First-principles data

We ran DFT-r2SCAN on MgAuGa [No. 216] and found that its wavelength (dip in reflectance) is 400 nm and its reflectance (dip in reflectance) is 19 %.
We ran r2SCAN+rVV10 on In$_2$TeS$_4$ [No. 87] and found that its electron mass (in the ab plane) is 0.33 m_e and its electron mass (along c) is 0.31 m_e.
We ran r2SCAN+rVV10 on emplectite (BiCuS$_2$) and found that its computed least direct gap slope with log volume is -1.67 eV and its hydrostatic bulk modulus is 60.8 GPa.
We ran DFT-r2SCAN on CaLaIrCu [No. 38] and found that its electrons per atom (filled shells, La 5d) is 2.4, its band centre from the Fermi level (filled shells, La 5d) is -2.45 eV, its electrons per atom (filled shells, La 4f) is 0.2, its band centre from the Fermi level (filled shells, La 4f) is -2.09 eV, its electrons per atom (filled shells, Ir 5d) is 8.3 and its band centre from the Fermi level (filled shells, Ir 5d) is -2.39 eV.
We ran r2SCAN+rVV10 on CaAuBi [No. 160] and found that its nearest neighbours (Au–Bi) is 2.79 Å and its nearest neighbours (Ca–Au) is 2.97 Å.
When YRhZn11 [C2/m] is calculated with DFT-r2SCAN, the energy of formation is -0.29 eV/atom.
When Sc$_2$Co$_5$B$_4$ [No. 69] is calculated with DFT-r2SCAN, the interband ε2 (0.5 eV) is 33, the interband ε2 (0.75 eV) is 45, the interband ε2 (1 eV) is 47, the interband ε2 (1.25 eV) is 35, the interband ε2 (1.5 eV) is 27 and the interband ε2 (2 eV) is 17.
We ran DFT-r2SCAN on Ag$_2$PO$_4$ [No. 70] and found that its electrons per atom (filled shells, Ag 4d) is 9.7, its band centre from the Fermi level (filled shells, Ag 4d) is -2.37 eV, its electrons per atom (filled shells, P 3p) is 1.1, its band centre from the Fermi level (filled shells, P 3p) is -6.03 eV, its electrons per atom (filled shells, O 2p) is 5.0 and its band centre from the Fermi level (filled shells, O 2p) is -3.98 eV.
We ran DFT-r2SCAN on Dion–Jacobson RbNdTa$_2$O$_7$ [No. 123] and found that its bulk modulus is 87 GPa.
We ran DFT-r2SCAN on CsK$_2$BO$_3$ [No. 59] and found that its mean Bader charge (Cs) is 0.83 e, its mean Bader charge (K) is 0.82 e, its mean Bader charge (B) is 2.37 e and its mean Bader charge (O) is -1.62 e.
We ran r2SCAN+rVV10 on K$_3$TaTeSe$_3$ [No. 160] and found that its electron mass (in the ab plane) is 1.8 m_e and its electron mass (along c) is 0.89 m_e.
We ran DFT-r2SCAN on NaCaBeSi$_2$O$_6$F [No. 19] and found that its quadrupole coupling size (Ca) is 2.98 MHz, its highest NQR line (Ca) is 0.591 MHz, its field gradient Vzz (Be) is 0.163 ×10²¹ V/m², its field gradient's asymmetry (Be) is 0.54, its quadrupole coupling size (Be) is 0.209 MHz and its highest NQR line (Be) is 0.109 MHz.
When C$_3$H$_7$N$_3$O$_3$S [No. 14] is calculated with r2SCAN+rVV10, the field gradient Vzz (S) is -2.10 ×10²¹ V/m², the field gradient's asymmetry (S) is 0.61, the quadrupole coupling size (S) is 3.52 MHz and the highest NQR line (S) is 1.87 MHz.
When Ta2Co2Au [P4/mbm] is calculated with DFT-r2SCAN, the permittivity at 633 nm (ε1) is 14 and the permittivity at 633 nm (ε2) is 22.
When Rb$_2$PoCl$_4$ [No. 139] is calculated with r2SCAN+rVV10, the nearest neighbours (Po–Cl) is 2.67 Å and the nearest neighbours (Rb–Cl) is 3.37 Å.
We ran DFT-r2SCAN on LaCu4Al [Cmmm] and found that its reflectance (450 nm) is 46 %, its reflectance (550 nm) is 54 %, its reflectance (633 nm) is 69 % and its reflectance (650 nm) is 71 %.
When Ca$_8$ZnCo$_3$Si$_8$O$_{28}$ [No. 81] is calculated with r2SCAN+U, the electrons per atom (filled shells, Zn 3d) is 9.9, the band centre from the valence band top (filled shells, Zn 3d) is -4.57 eV, the electrons per atom (filled shells, Co 3d) is 7.2, the band centre from the valence band top (filled shells, Co 3d) is -2.28 eV, the electrons per atom (filled shells, Si 3p) is 0.9 and the band centre from the valence band top (filled shells, Si 3p) is -5.08 eV.
When bismuth scandium oxide [No. 148] is calculated with DFT-r2SCAN, the hydrostatic bulk modulus is 109 GPa.
When CuSc$_5$Se$_4$ [No. 87] is calculated with DFT-r2SCAN, the interband ε2 (0.5 eV) is 47, the interband ε2 (0.75 eV) is 33, the interband ε2 (1 eV) is 29, the interband ε2 (1.25 eV) is 21, the interband ε2 (1.5 eV) is 13 and the interband ε2 (2 eV) is 8.9.
When V$_3$Fe$_2$Pt$_3$ [No. 71] is calculated with DFT-r2SCAN (remark: metallic, and in good metals electrons carry most of the heat), the bulk over shear modulus is 2.32, the longitudinal sound speed is 4.83 km/s, the transverse sound speed is 2.53 km/s, the mean sound speed is 2.83 km/s, the Debye temperature is 350 K and the minimum lattice thermal conductivity is 0.95 W/(m K).
When CaY5 [Amm2] is calculated with DFT-r2SCAN, the electrons per atom (filled shells, Y 4d) is 2.1 and the band centre from the Fermi level (filled shells, Y 4d) is -0.99 eV.
When ZnSnGe2Cl8 [P-1] is calculated with r2SCAN+rVV10, the energy above hull is 72 meV/atom, the cohesive energy is 3.05 eV/atom, the density is 3.26 g/cm³ and the formation energy with spin-orbit coupling is -1.067 eV/atom.
When C$_4$H$_{10}$Bi [No. 14] is calculated with r2SCAN shifted to the HSE06 gap with spin–orbit coupling, the refractive index at long wavelengths is 1.98, the electronic permittivity is 3.92, the refractive index at 589 nm is 2.12, the birefringence at long wavelengths is 0.151, the birefringence at 589 nm is 0.268 and the Abbe number is 7.5.
When Tl$_2$SiS$_3$ [No. 2] is calculated with r2SCAN+rVV10, the electron density of states mass is 1.2 m_e, the effective density of conduction states at 300 K is 3.3e+19 per cm³, the distance to the next conduction band is 0.56 eV, the hole mass is 1.0 m_e, the hole density of states mass is 2.2 m_e and the effective density of valence states at 300 K is 8.1e+19 per cm³.
We ran DFT-r2SCAN on PdGa$_6$Ge$_2$ [No. 189] and found that its reflectance (450 nm) is 79 %, its reflectance (550 nm) is 77 %, its reflectance (633 nm) is 78 % and its reflectance (650 nm) is 79 %.
We ran DFT-r2SCAN on Sc$_2$NiGe$_3$ [No. 8] and found that its absorption of a small sphere in water (400 to 700 nm) is 13 μm²/μm³ and its absorption of a small sphere in water (700 to 1350 nm) is 5.0 μm²/μm³.
We ran DFT-r2SCAN on Bi(IO$_3$)$_3$ [No. 14] and found that its energy above hull is 0.0 meV/atom, its cohesive energy is 2.95 eV/atom, its density is 5.98 g/cm³ and its formation energy with spin-orbit coupling is -0.463 eV/atom.
We ran DFT-r2SCAN on FeRh$_2$Zn [No. 123] and found that its resistivity times mean free path along worst axis is 18.8 ×10⁻¹⁶ Ω m².
We ran r2SCAN+rVV10 on C12H9ClMnN8 [P-1] and found that its mean Bader charge (Mn) is 1.53 e, its mean Bader charge (C) is 0.18 e, its mean Bader charge (N) is -0.54 e, its mean Bader charge (H) is 0.10 e and its mean Bader charge (Cl) is -0.25 e.
When Ca$_4$PbSn [No. 123] is calculated with r2SCAN shifted to the HSE06 gap, the computed onset above band gap is 0.24 eV, the onset of direct absorption at 10 per μm is 1.45 eV, the direct absorption at 589 nm is 29 per μm and the efficiency of an ideal solar cell 0.5 μm thick by direct absorption is 24.4 %.
When Mg$_2$CrIr$_5$B$_2$ [No. 127] is calculated with DFT-r2SCAN, the electrons per atom (filled shells, Cr 3d) is 4.9, the band centre from the Fermi level (filled shells, Cr 3d) is -2.19 eV, the electrons per atom (filled shells, Ir 5d) is 8.1, the band centre from the Fermi level (filled shells, Ir 5d) is -3.25 eV, the electrons per atom (filled shells, B 2p) is 2.6 and the band centre from the Fermi level (filled shells, B 2p) is -5.34 eV.
We ran r2SCAN+rVV10 on KAgSbSe$_3$ [No. 11] and found that its interband ε2 (3 eV) is 7.8 and its interband ε2 (5 eV) is 7.8.